Computed values

* Cs5 Ni1 O4 [P2_1/c, no. 14]: r²SCAN+U mass per unit volume 5.03 g/cm3
* Na3AlCH2Se2 [Pbca, no. 61]: a learned potential, on a structure that the potential relaxed and DFT didn't MLIP-relaxed volume (no DFT relaxation) 18.64 Å^3/atom, MLIP formation energy (MLIP-relaxed structure, no DFT relaxation) -0.767 eV/atom, MLP-predicted formation energy with respect to competing phases for a structure relaxed by the MLP only, without DFT 98 meV/atom
* WB2 [R-3m]: DFT-r2SCAN shear modulus 241 GPa, modulus of elasticity in tension 583 GPa
* 1T-GeS2 [P-3m1]: DD-r²SCANH with spin-orbit coupling excess of the smallest direct bandgap over the fundamental bandgap at the DD-r2SCANH level 0.61 eV
* Ag2 Au3 [P4/m, no. 83]: the bands' velocities (r²SCAN, with PBEsol's spin-orbit correction) unscreened plasma frequency ωp from the r²SCAN functional 7.40 eV
* Al1 Mo4 Tc3 W6 [P4/mmm, no. 123]: DFT-PBEsol compression modulus 290 GPa
* Al1 Si5 Y3 [I4_1md, no. 109]: DFT-PBEsol magnetic moment per atom 0.0 Bohr magnetons per atom
* Hf1 S1 Te1 [C2/m, no. 12]: DFT-PBEsol shear modulus 18 GPa, modulus of elasticity in tension 43 GPa
* Mn3SbTe2 [Cm]: DFT-r2SCAN mass per unit volume 4.86 g/cm3, ΔE vs. competing phases 176 meV/atom, atomization energy per atom 3.10 eV/atom, density of states at the Fermi energy 0.26 per eV per atom
* InGaTeSe [R3m]: HSE06+D3 theoretical minimum direct band gap 1.10 eV, mass per unit volume 5.68 g/cm3, ΔE vs. competing phases 36 meV/atom
* Ge3 V5 [I4/mcm, no. 140]: DFT-PBEsol magnetic moment per atom 0.0 Bohr magnetons per atom
* B2 O6 Pb1 Sr1 [R-3, no. 148]: DFT-HSE06 theoretical band gap 3.6 eV
* LiMg6CoTa4O18 [P3], (10-14) surface, no spin: r²SCAN+rVV10 (remark: may be polar) γ_surf 1.9 J/m2
* wurtzite GeSi [P63mc]: DFT-HSE06 theoretical band gap 1.0 eV [observed: Si0.5Ge0.5 (alloy, amorphous): optical gap = 1.45 eV (film, hydrogenated a-Si,Ge:H, about 50 at.% Ge, glow discharge, Tauc plot)]
* beta-Sr2SiO4: DFT-HSE06 theoretical minimum direct band gap 6.37 eV
* Ce1 Cu3 O10 Pb2 Pr1 Sr2 [Cm, no. 8]: r²SCAN+U compression modulus 110 GPa